We ran r2SCAN on MgPdSn(100) (F-43m, No. 216) and found that its γ_surf is 1.12 J/m².
We ran HSE06 on Ni2As2O7 (P-3) and found that its calculated smallest direct gap is 2.86 eV and its calculated band gap in the presence of spin-orbit coupling is 2.64 eV.
When KB9As2P8 (C222, No. 21) is calculated with r2SCAN, the D_calc is 3.33 g/cc, the energy above the convex hull of competing phases is 42 meV/atom and the cohesion energy is 4.89 eV per atom.
We ran r2SCAN on Ga4GeBiAs2 (Pmm2, No. 25) and found that its magnetization M is 0.00 μ_B/atom.
We ran r2SCAN+rVV10 on ordered TlIn0.5Al0.5P2(102) (I-4, No. 82) and found that its γ_surf is 0.80 J/m².
When Zn10PdO12 (C2/m, No. 12) is calculated with HSE06, the formation energy is -1.27 eV per atom.
When Hf2GeTe2 (R-3m) is calculated with r2SCAN+D4, the D_calc is 8.75 g/cc, the energy above the convex hull of competing phases is 11 meV/atom and the total density of states (TDOS) at E_F is 0.25 per eV per atom.
We ran r2SCAN+U (on a learned potential's structures, which DFT didn't relax again where its forces were small, with any size correction from that potential's own relaxations) on MnAlO3 (P-1, No. 2) and found that its diffusion barrier of interstitial hydrogen along the most favourable path is 0.8 eV.
When BaTa6Re4As4 (P4/mmm) is calculated with r2SCAN+rVV10, the cell volume per atom is 19.2 Å3/atom.
When Y2AgPO2 (P6_3/mmc, No. 194) is calculated with r2SCAN, the shear modulus G is 45 GPa and the elastic modulus is 119 GPa.
When ZnInAl4As5Te (Pmn2_1, No. 31) is calculated with a search for surface states (r2SCAN), the calculated energy depth to which empty surface states extend into the bandgap is 0.03 eV, the calculated extent of occupied surface states into the band gap is 0.00 eV and the calculated portion of the bandgap spanned by surface states is 0.03 eV.
When interstitial H in Na3OI (Pm-3m) is calculated with the study of a defect in DD-RSH-CAM (with r2SCAN's lattice and size correction), the E_C − E_D of interstitial hydrogen (DD-RSH-CAM) is 0.57 eV, the acceptor charge transition level (CTL) of the defect above E_V in DD-RSH-CAM is 4.67 eV, the min(E_T − E_V, E_C − E_T) for the deepest defect level in DD-RSH-CAM is 0.57 eV and the ΔE_form(H_i, q = +1, E_F = E_VBM) from DD-RSH-CAM with a H2(g) reservoir is -3.32 eV.
We ran r2SCAN on Bi5Ir3Mo12O48 (P1) and found that its shear modulus G is 11 GPa and its elastic modulus is 27 GPa.
We ran r2SCAN on CoAl3 (C2/m) and found that its magnetization M is 0.00 μ_B/atom.
When Cs2As3(201) (Fddd, No. 70) is calculated with r2SCAN, the γ_surf is 0.18 J/m².
We ran r2SCAN+rVV10 on ordered Hg0.2Cd0.8Te0.2Se0.8 (I-4, No. 82) and found that its shear modulus G is 14 GPa and its elastic modulus is 38 GPa.
We ran r2SCAN on weberite-type Y3TaO7 (C222_1, No. 20) and found that its formation energy of a surface O vacancy is 5.62 eV.
We ran r2SCAN on the (010) surface of KCuZrSe3 (Cmcm) and found that its IP is 2.06 eV.
We ran r2SCAN on Ti16Os16Ir16Ga15Ge (I-42m, No. 121) and found that its D_calc is 14.67 g/cc, its energy above the convex hull of competing phases is 10 meV/atom, its cohesion energy is 6.42 eV per atom and its total density of states (TDOS) at E_F is 0.23 per eV per atom.
When BiFeO4 (I4_1md, No. 109) is calculated with r2SCAN+U+rVV10, the shear modulus G is 75 GPa and the elastic modulus is 197 GPa.
When Sr2CaZnGaAsO4 (P4/nmm, No. 129) (gap: HSE06, wavelength: 589, thickness: 500) is calculated with r2SCAN with independent particles and HSE06's gap, where absorption reaches 1 per μm, the absorption onset (α = 1 μm⁻¹) is 1.33 eV.
We ran r2SCAN on LiTiTa3N5 (C2, No. 5) and found that its D_calc is 11.10 g/cc, its energy above the convex hull of competing phases is 46 meV/atom, its cohesion energy is 6.87 eV per atom and its total density of states (TDOS) at E_F is 0.06 per eV per atom.
When MnFe2Ni (P4/mmm) is calculated with r2SCAN, the maximum magnetic moment on an individual atom is 3.56 μ_B, the magnetization is 2.39 T, the absolute spin polarisation at the Fermi level is 47 % and the ferromagnetic stabilization energy relative to the lowest competing magnetic order is 19 meV per magnetic atom.
When La3CuSnSe3 (Cc, No. 9) is calculated with r2SCAN, the magnetization M is 0.00 μ_B/atom.
We ran HSE06 on SrSmSbS4 (Pnma, No. 62) (remark: 4f levels left out) and found that its calculated smallest direct gap is 2.12 eV and its calculated band gap in the presence of spin-orbit coupling is 1.97 eV.
We ran r2SCAN on Li3Zr12O8N8 (R-3m) and found that its shear modulus G is 72 GPa and its elastic modulus is 185 GPa.
When RuIr(0001) (P-6m2, No. 187) is calculated with r2SCAN, the γ_surf is 2.70 J/m².
When CsHfTe2 (R-3m) is calculated with r2SCAN+rVV10, the D_calc is 7.02 g/cc, the energy above the convex hull of competing phases is 71 meV/atom, the cohesion energy is 4.17 eV per atom and the total density of states (TDOS) at E_F is 0.50 per eV per atom.
When Hf5BN4 (I4/m, No. 87) is calculated with r2SCAN, the shear modulus G is 181 GPa and the elastic modulus is 440 GPa.
When MgInPSe (Pmn2_1, No. 31) is calculated with HSE06 with spin-orbit coupling where it matters, at 300 K, the hole density-of-states effective mass (HSE06) is 1.13 mₑ.
When AlTi2S6 (P-31m, No. 162) is calculated with vdW-DF3-opt2, the cell volume per atom is 18.6 Å3/atom.
When SbTeF7 (P1) is calculated with r2SCAN+rVV10, the calculated band gap is 4.38 eV.